Calculated properties

r2SCAN+rVV10 gives FPtSe2 (P-1) an averaged Pt self-IFC of 261 N/m, an averaged Se self-IFC of 179 N/m and an averaged F self-IFC of 85 N/m.
r2SCAN+rVV10 predicts that Ag2BaS2Se2Si (C2) has an averaged Ag self-IFC of 51 N/m, an averaged Ba self-IFC of 62 N/m, an averaged Si self-IFC of 271 N/m, an averaged Se self-IFC of 127 N/m and an averaged S self-IFC of 130 N/m.
r²SCAN gives Al2NiS4 (P4_122) an averaged Ni self-IFC of 119 N/m, an averaged Al self-IFC of 163 N/m and an averaged S self-IFC of 156 N/m.
r2SCAN+U predicts that CoCrO4 (Cmcm) has an averaged Co self-IFC of 158 N/m, an averaged Cr self-IFC of 951 N/m and an averaged O self-IFC of 264 N/m.